DFT results

vdW-DF-cx run on Ge2Pd2Pt(010) (space group Cmc2_1), 13.6 Å slab finished: D(E) averaged from about 0.2 eV below to about 0.2 eV above EF = 0.259 states/eV per atom
DFT (r2SCAN) run on Mg5Bi (space group R32), (10-10) surface, 8.0 Å film finished: D(E) averaged from about 0.2 eV below to about 0.2 eV above EF = 0.404 states/eV per atom
r2SCAN+rVV10+SOC run on NiTe (space group R3m), atomically thin sheet, thickness of 3 layers finished: D(E) averaged from about 0.2 eV below to about 0.2 eV above EF = 0.703 states/eV per atom
hybrid DFT (HSE06) run on GaLa2Rh2 (space group Cmce) finished: D(E) averaged from about 0.2 eV below to about 0.2 eV above EF = 0.659 states/eV per atom
hybrid DFT (HSE06) run on BaCuGa2 (space group Cmcm) finished: D(E) averaged from about 0.2 eV below to about 0.2 eV above EF = 0.390 states/eV per atom
r2SCAN+rVV10 run on MnSbTe (space group P3m1), atomically thin sheet, thickness of 2 layers finished: D(E) averaged from about 0.2 eV below to about 0.2 eV above EF = 0.424 states/eV per atom, spin polarization around the Fermi energy = -0.17 %, largest atomic spin magnetic moment = 3.427 μB
DFT (PBEsol) run on C4Ti3W(100) (space group I4/mmm), 8.6 Å slab finished: D(E) averaged from about 0.2 eV below to about 0.2 eV above EF = 0.245 states/eV per atom
r2SCAN+SOC run on SrRh2Sn2 (space group I4/mmm), (101) surface, 12.3 Å film finished: D(E) averaged from about 0.2 eV below to about 0.2 eV above EF = 0.610 states/eV per atom
hybrid DFT (HSE06) run on As2NNi2Sr2(010) (space group C2/m), 9.9 Å slab finished: D(E) averaged from about 0.2 eV below to about 0.2 eV above EF = 0.312 states/eV per atom
hybrid DFT (HSE06) run on InPdPtSc(110) (space group F-43m), 9.2 Å slab (remark: doubtful) finished: D(E) averaged from about 0.2 eV below to about 0.2 eV above EF = 0.356 states/eV per atom
DFT (r2SCAN) run on IrRuSc2, (110)-oriented slab, ≈9 Å thick, Ir → Co substitution at the outermost Ir sites finished: D(E) averaged from about 0.2 eV below to about 0.2 eV above EF = 0.543 states/eV per atom, spin polarization around the Fermi energy = -6.92 %, largest atomic spin magnetic moment = 1.436 μB
WC run on HfPd4Zn5 (space group P4/mmm), (101) surface, 9.1 Å film finished: D(E) averaged from about 0.2 eV below to about 0.2 eV above EF = 0.515 states/eV per atom
vdW-DF-cx run on BaSc2As2 (space group I4/mmm), (101) surface, 8.3 Å film finished: D(E) averaged from about 0.2 eV below to about 0.2 eV above EF = 1.015 states/eV per atom
vdW-DF3-opt2 run on AgAlSr2(010) (space group P2_1/m), 9.3 Å slab finished: D(E) averaged from about 0.2 eV below to about 0.2 eV above EF = 0.819 states/eV per atom
DFT (PBEsol) run on V4ZnAlC2 (space group P-6m2), (11-20) surface, 7.2 Å film finished: D(E) averaged from about 0.2 eV below to about 0.2 eV above EF = 0.829 states/eV per atom
vdW-DF2 run on Ag2Cu5 (space group R-3m) finished: D(E) averaged from about 0.2 eV below to about 0.2 eV above EF = 0.279 states/eV per atom